Q: What does BEEF-vdW give for hcp Al (P6_3/mmc, no. 194) (shear strain of +5.4% between the [0001] and [11-20] directions) (remark: doubtful: the k-mesh, or the interpolation on it, may be too coarse)?
A: The strain energy E_s is 2.907 meV per atom and the σ_shear is 0.532 GPa.

Q: What does HSE06 give for ScTaNb intermetallic (P3m1, no. 156)?
A: The DOS near E_F (about ±0.2 eV) is 0.897 states/eV per atom and the Fermi velocity averaged over the Fermi surface is 3.764 10⁵ m/s.

Task: estimate the r2SCAN0 result for Ca2LaInS4 (P2/m) (-2.4% biaxial strain in the (001) plane).
Answer: calculated band-gap energy 1.02 eV

Task: estimate the PET-OMat-S (machine-learned potential) result for Fe7InN2 (Fm-3m).
Answer: formation enthalpy -0.04 eV/atom

Task: estimate the r²SCAN result for NiRuIrMgC (Pmmm, no. 47).
Answer: calculated density 10.38 g/cm³, avg. NN distance r_NN 2.123 Å, unit-cell edge length a 3.797 Å, b 4.041 Å, cell parameter along the c axis 4.048 Å and average distance from the Ni site to its 2 nearest neighbors 1.899 Å

Task: estimate the r²SCAN result for Ca4MgIn3 intermetallic (R-3m, no. 166).
Answer: bulk modulus K 35 GPa

Q: What does PBEsol give for zircon-type ScVO4 (I41/amd) (+2% biaxial strain in the (001) plane)?
A: The strain energy E_s is 7.232 meV per atom and the mean biaxial stress (tension positive) is 4.944 GPa.

Q: What does PBEsol give for Ni2Ag2In5Bi (P3m1)?
A: The average volume per atom is 20.6 Å3/atom.